Simulation summary

At the HSE06 level, Al on Mg's site next to N on O's site in MgO (Fm-3m) (in its lowest form at each charge) (remark: the supercell may bias an open shell's anisotropy; not checked against measurements) shows a lowest eigenvalue of the elastic dipole tensor in charge state +1, with the Fermi level at the VBM (positive for lattice expansion) of -3.5 eV, a median eigenvalue of P$_{ij}$ for q = +1 and E$_F$ = E$_v$ (positive = lattice expansion) of -1.1 eV and a highest principal component of the elastic dipole tensor, P$_{max}$ (charge state +1, Fermi level at the valence band maximum, positive for expansion of the host) of 2.5 eV.

According to HSE06 on r2SCAN geometries, an In atom (bonded to 5 O; 3.92 Å from the defect) at interstitial H (charge -1; as a hydroxyl; nearest metals In at 2.7 Å, In at 2.8 Å, In at 2.9 Å, In at 3.2 Å and In at 3.7 Å) in a-In$_2$O$_3$ (remark: such values missed their lab check, which had only other elements; a learned potential made the glass; metals trap two of the electrons, and in HSE06 such forms are almost never as stable as charge +1) has a ¹¹⁵In NQCC (C_Q) of -151 MHz.

At the ωB97M-V/SMD//B3LYP-D4 level, the first intermediate in the aqueous oxidation of the In-P bond of In(OH)2(H2O)-PH2 (a cluster model of InP) by H2O2 with H3O⁺ (3 further explicit waters, etchant at 1 mol/L, its parts already together, multistep oxidation; at this point: with the bond whole and no new group other than water on the metal after the oxidant has split) shows a Wiberg bond index of the In–P bond to the leaving group of 0.52.

At the r2SCAN+rVV10 level, the removal of one surface atom as H2O(g) on initially bare m-WO$_3$(001) after adsorption of 3.7 HBr/nm² (1.08 nm² cell) (remark: not checked against measurements; an upper bound) shows a removal energy at the easiest site found, with any ligands taken from the surface of 2.33 eV.

According to HISS + one-dimensional multiphonon theory with HSE06 coupling, aluminum on the titanium site in anatase TiO$_2$ (net spin 2 μB at charge +1 and 1 μB at charge 0) (remark: the same atoms are lower as another defect; the carrier changes its orbital on the way; the host also self-traps holes; from an extrapolated curve; such values missed their lab check badly, and real capture can be far faster) has a σ$_p$ (direct multiphonon, 300 K, q = 0) of 1.1e-14 cm².

According to a collision-limit estimate on r2SCAN-D4//PBE0-D3(BJ), the gas-phase reaction Cr(CO)5(NCMe) → Cr(CO)4(NCMe) + CO (NCMe: acetonitrile) (remark: not checked against measurements) has a log10 of an upper bound on the high-pressure rate constant in s⁻¹ at 200 °C of 0.1, a log10 of an upper bound on the high-pressure rate constant in s⁻¹ at 300 °C of 3.3 and a log10 of an upper bound on the high-pressure rate constant in s⁻¹ at 400 °C of 5.6.

According to r2SCAN, S on O's site next to interstitial Cu in monoclinic HfO2 (P21/c) (charge -1, on the O site with 3 Hf at 2.04 to 2.14 Å) has a net Bader charge of one hafnium atom located 2.2 Å from the center of the defect, for the lower-valued of 2 kinds of site there of 2.38 e, a Bader charge of one Hf atom 2.2 Å from the defect center (higher value of the 2 types at that distance) of 2.50 e, a q$_{Bader}$(Hf) for one atom 2.4 Å from the defect center of 2.57 e, a q$_{Bader}$(O) for one atom 2.6 Å from the defect center of -1.31 e, a net Bader charge of one oxygen atom located 2.7 Å from the center of the defect, for the lower-valued of 2 kinds of site there of -1.36 e and a Bader charge of one O atom 2.7 Å from the defect center (higher value of the 2 types at that distance) of -1.30 e.

According to rev-vdW-DF2//r2SCAN+rVV10, the reaction O-H* + O-Pd(hfac)* → (O)2Pd* + Hhfac (later ligand exchange; following O-H* + Pd(hfac)2 → O-Pd(hfac)* + Hhfac; the grafted Pd is bonded to one O and one OH of the surface) on a-SiO$_2$ slab with a surface OH concentration of 4.1 per nm² (1.45 nm² cell) (remark: not checked against measurements; may be largely strain; one patch of a glass that a learned potential made) has a reaction energy ΔE with the products at infinite separation of 3.20 eV, an energy of reaction to the adsorbed products, without desorption of 1.20 eV and a gaseous product desorption energy of 2.01 eV.

According to r2SCAN on HSE06 geometries, the complex formed by lithium on the gallium site and hafnium on the gallium site in monoclinic Ga$_2$O$_3$ (charge 0, spin 1/2, on the Ga site with 6 O at a mean 2.00 Å and the Ga site with 6 O at a mean 2.00 Å, about C1 symmetry, nucleus: Hf with 6 O at 1.93 to 2.23 Å, part of the defect, 4.73 Å from the atom with the most spin) (remark: the isotropic part lacks core polarization) has an isotropic hyperfine coupling constant of ¹⁷⁷Hf of -0.20 MHz and a ¹⁷⁷Hf anisotropic hyperfine parameter b (A∥ = a + 2b) of 0.04 MHz.

At the r2SCAN on HSE06 geometries level, the calcium interstitial in c-Si (charge 0, spin 1, about C3v symmetry, nucleus: Si with 4 Si at 2.35 to 2.36 Å, 5.99 Å from the atom with the most spin, mean of 3 alike) (remark: probably depends on the cell's size; rough, as it's sensitive to the k-mesh; the isotropic part lacks core polarization) shows an isotropic hyperfine interaction with the ²⁹Si nucleus of -12.1 MHz and an anisotropic HF interaction constant b for ²⁹Si (defined by A∥ = a + 2b) of -0.12 MHz.

At the RPBE on rescaled rev-vdW-DF2 geometries level, outward O diffusion at the Ni-terminated (100) surface of δ-Ni$_2$Si (axes b < a < c, 1.9 O atoms/nm², from its most stable site up to 2.15 Å deep to that on the surface) (remark: not checked against measurements; a whole plane shifted sideways, so it may depend on the slab's size) shows an overall energy barrier without zero-point correction of 0.24 eV.

According to binary-encounter-Bethe (BEB) theory on Hartree-Fock orbitals with an ωB97M-V threshold, gaseous InF3(NHMe2) (name: (dimethylamine)trifluoroindium) (remark: this method missed its lab check) has a peak total electron-impact ionisation cross-section of 13.1 Å².

According to PBEsol on r2SCAN geometries, an extra Ni atom in borophosphosilicate glass with 3 B and 2 P per 14 Si (charge 0, mean over cells' lowest sites) (remark: not checked against measurements; the glass is a bond-switching model; this method may prefer other sites) has a solution energy with bulk nickel as the reference state of 2.98 eV and a solution energy referenced to the isolated Ni atom of -2.48 eV.

According to DD-PBE0 on HSE06 geometries, the complex formed by gallium on the arsenic site and gallium on the arsenic site in zinc blende GaAs (charge -1, spin 1/2, about C1 symmetry, nucleus: As with 4 Ga at 2.44 to 2.47 Å, 3.93 Å from the atom with the most spin) (remark: sensitive to the k-mesh; the isotropic part lacks core polarization) has an isotropic part of the ⁷⁵As hyperfine interaction of 53.2 MHz and an axial hyperfine interaction parameter b for ⁷⁵As (where A∥ = a + 2b) of 26.5 MHz.

At the r2SCAN on r2SCAN+rVV10 geometries level, a C atom (bonded to 3 H and C; one of 2 alike) of intact adsorbed iPrOH on clean In$_{0.5}$Ga$_{0.5}$As(110) surface (coverage 0.69 per nm²) (remark: the alloy is an ordered stand-in) shows a net Bader charge of the carbon atom in the ground state of 0.05 e, a QTAIM charge of C in the presence of the core hole, including the hole's charge of -1.12 e, a number of electrons gained by the adsorbate on core-hole formation from Bader analysis, which overestimates the charge transfer of 0.12 and a range of initial-state C 1s core-level shifts among like atoms (max − min) of 0.11 eV.

According to r2SCAN ΔSCF on r2SCAN+rVV10 geometries, an N atom (in C11H24HfN3; bonded to 2 C and Hf; accepting an H bond from O; one of 2 alike) of reacted HfCp(NMe2)3 (turned into C11H24HfN3 (with H from the slab, on O)) on (OH + H)/Ge(100)-(2×1) (one pair per dimer, all OH on one side of the row) (coverage 0.78 per nm²) (remark: not checked against measurements; other products may be lower) has a core-level shift of N 1s, referenced to N bonded to 2 C and Hf in isolated HfCp(NMe2)3, mean of 3 such atoms of -1.04 eV, an initial state contribution to the N 1s XPS shift relative to N bonded to 2 C and Hf in HfCp(NMe2)3 vapour, mean of 3 such atoms of 0.24 eV and a final-state contribution to the N 1s core-level shift vs. N bonded to 2 C and Hf in gas-phase HfCp(NMe2)3, averaged over 3 such atoms of -1.28 eV.

According to PBEsol on HSE06 geometries, rhodium on the silicon site in 4H-SiC (P6$_3$mc, hexagonal) (4H polytype, charge -1, spin 1, on the hexagonal site of Si, about Cs symmetry, nucleus: C with 4 Si at 1.87 to 1.89 Å, 4.77 Å from the atom with the most spin, mean of 4 alike) (remark: the ground state is unsure) has a ¹³C Fermi contact term a of 7.86 MHz, an axial component b of the carbon-13 hyperfine tensor (A∥ = a + 2b) of 0.97 MHz and a N↑ − N↓ in the atom's Voronoi cell of 0.019 electrons.

According to rev-vdW-DF2, solid Os(C8H10O)(acac)2 (C8H10O has SMILES C1=CC2CC=CC(C1)O2) (molecular crystal, space group P-1, 2 formula units per primitive cell, hypothetical packing copied from the Ru analogue) (remark: this method missed its lab check on differences between like compounds; probably too high, as the crystal has no thermal expansion or disorder) has an entropy of sublimation at 298 K and 1 bar of 256 J/(mol K).

According to r2SCAN+rVV10//rev-vdW-DF2, the reaction Ru(acac)3* → Ru(CH3C(O)CHC(CH2)O)(acac)2* + H* on Ru(10-15) precovered with 4.1 CH3 per nm² (1.69 nm² cell, acac: acetylacetonate) (remark: the same calculation in rev-vdW-DF2 missed its lab check on clean surfaces' barriers; any barrier to entering the layer is left out) has an apparent activation energy relative to the gas-phase reactant of -3.02 eV.

At the binary-encounter-Bethe (BEB) theory on G0W0 levels//ωB97X-D3(BJ) level, gaseous Te(iPr)2 (name: diisopropyltellurium) (remark: not checked against measurements) shows an electron-impact ionization rate constant (Maxwellian EEDF, T$_e$ = 2 eV) of 1.5e-15 m³/s, an electron-impact ionization rate constant (Maxwellian EEDF, T$_e$ = 3 eV) of 8.4e-15 m³/s, an electron-impact ionization rate constant (Maxwellian EEDF, T$_e$ = 5 eV) of 4.3e-14 m³/s and an electron-impact ionization rate constant (Maxwellian EEDF, T$_e$ = 10 eV) of 1.9e-13 m³/s.

At the HISS level, O_i point defect near the interface of a-HfO$_2$ on a-InGaZnO$_4$ (1.6 Å into the amorphous InGaZnO4 from interface 1, bonded to 1 In + 1 O + 1 Zn at charge 0, bonded to 1 Hf + 1 In + 1 Zn at charge -2) (remark: one site in one model; a metastable level in HSE06; includes a wider rearrangement of the stack; not converged with the cell's size; the same calculation in HSE06 missed its lab check) shows an ε(-1/-2) − E$_{VBM}$, a-InGaZnO$_4$ of 1.76 eV.

According to LAK on r2SCAN geometries, an In atom (bonded to 4 O and 1 H; to 5 O without the defect; 1.97 Å from the defect) at interstitial H (charge -1; as H on metal; nearest metals In at 1.9 Å, In at 2.0 Å, In at 2.3 Å, Ga at 3.2 Å and In at 3.3 Å) in a-InGaO (In:Ga = 2:1) (remark: such values missed their lab check, which had only other elements; a learned potential made the glass; usually not the lowest form at this charge) has a ¹¹⁵In NQCC (C_Q) of -215 MHz.

According to r2SCAN+rVV10, a short-circuited Ru(0001)/Hf$_{0.5}$Zr$_{0.5}$O$_2$(111)/Ru(0001) capacitor with a polar Pca2_1 film (6 cation planes thick, ordered alloy, hcp Ru strained to fit the film, abrupt single-domain model, polarization counted from cubic fluorite, with Ge in place of all the outermost cations at its top interface, polarized toward the top interface, planes counted from the interface that the polarization points away from) (remark: not checked against measurements; the film became distorted at an interface) has an avg. cation Bader charge, cation plane no. 1 of 2.57 e, an avg. cation Bader charge, cation plane no. 2 of 2.67 e, an avg. cation Bader charge, cation plane no. 3 of 2.67 e, an avg. cation Bader charge, cation plane no. 4 of 2.67 e, an avg. cation Bader charge, cation plane no. 5 of 2.67 e and an avg. cation Bader charge, cation plane no. 6 of 1.90 e.

According to HSE06 + transition-state theory with a kT/h prefactor, a Si dangling bond (backed by three Si) near the interface of HfSiO4 on Si(001) (0.6 Å into the Si from interface 1, the upper (001) face of Si against HfSiO4, total charge -1, reaction: Si-H + H in a bond of the channel → bare Si + H2) (remark: one path at one site in one model; the bonds that change differ from those named; an end point may not be fully relaxed; this method missed its lab check) has a lg(k$_f$/s⁻¹), ZPE-corrected, at 125 °C of 3.0, a lg(k$_f$/s⁻¹), ZPE-corrected, at 400 °C of 7.3, a zero-point-corrected log10 of the reverse reaction rate in s⁻¹ at 125 °C of 2.7 and a zero-point-corrected log10 of the reverse reaction rate in s⁻¹ at 400 °C of 7.1.